Simulation summary

Formula, Space group, Functional, Bulk modulus [GPa]
Fe₃Ni₅, "Amm2, no. 38", PET-OMat-S (machine-learned potential), 241
Sn₃Ge₄Si₂C, "Cm, no. 8", MACE-MPA-0 (machine-learned potential), 61